First-principles data

We ran PBEsol on Y2Ga4ScAlN8 (Amm2) (-3% uniaxial strain along [001]) and found that its onset energy of strong light absorption (abs. coeff. 10/μm) is 3.151 eV, its reflectance R at λ = 589 nm is 24.22 %, its 589 nm refractive index is 2.935, its extinction coefficient k at 589 nm is 0.087, its 193 nm refractive index is 2.058 and its extinction coefficient k at 193 nm is 1.955.
We ran PBEsol on SrCaZn2Cl8 (I-4) and found that its onset energy of strong light absorption (abs. coeff. 10/μm) is 4.967 eV, its reflectance R at λ = 589 nm is 10.64 %, its 589 nm refractive index is 1.968, its extinction coefficient k at 589 nm is 0.000, its 193 nm refractive index is 2.480 and its extinction coefficient k at 193 nm is 0.561.
When Y2ScGaN4 (I-4m2) is calculated with r²SCAN, the onset energy of strong light absorption (abs. coeff. 10/μm) is 2.048 eV, the reflectance R at λ = 589 nm is 31.02 %, the 589 nm refractive index is 3.428, the extinction coefficient k at 589 nm is 0.520, the 193 nm refractive index is 2.182 and the extinction coefficient k at 193 nm is 1.416.
We ran TASK on BaLa2PbO6 (R-3) and found that its onset energy of strong light absorption (abs. coeff. 10/μm) is 3.950 eV, its reflectance R at λ = 589 nm is 10.84 %, its 589 nm refractive index is 1.981, its extinction coefficient k at 589 nm is 0.000, its 193 nm refractive index is 2.755 and its extinction coefficient k at 193 nm is 0.741.
When oxygen (P42/mnm) (at 8 GPa) is calculated with r2SCAN+D3(BJ), the onset energy of strong light absorption (abs. coeff. 10/μm) is 5.835 eV, the reflectance R at λ = 589 nm is 5.122 %, the 589 nm refractive index is 1.585, the extinction coefficient k at 589 nm is 0.000, the 193 nm refractive index is 1.849 and the extinction coefficient k at 193 nm is 0.597. Experimentally, O2 (solid) at ambient pressure has a refractive index of 1.25 (4 K).
We ran MVS on chalcopyrite CuBSe2 (I-42d) and found that its onset energy of strong light absorption (abs. coeff. 10/μm) is 3.083 eV, its reflectance R at λ = 589 nm is 25.81 %, its 589 nm refractive index is 3.066, its extinction coefficient k at 589 nm is 0.000, its 193 nm refractive index is 2.721 and its extinction coefficient k at 193 nm is 1.387.
When Mg2Ge5ZnO8 (P4mm) is calculated with TASK, the onset energy of strong light absorption (abs. coeff. 10/μm) is 3.727 eV, the reflectance R at λ = 589 nm is 15.12 %, the 589 nm refractive index is 2.273, the extinction coefficient k at 589 nm is 0.011, the 193 nm refractive index is 2.022 and the extinction coefficient k at 193 nm is 1.272.
When YCuO3 (Pbcm) is calculated with r²SCAN, the onset energy of strong light absorption (abs. coeff. 10/μm) is 1.676 eV, the reflectance R at λ = 589 nm is 35.69 %, the 589 nm refractive index is 2.885, the extinction coefficient k at 589 nm is 1.689, the 193 nm refractive index is 1.964 and the extinction coefficient k at 193 nm is 0.433.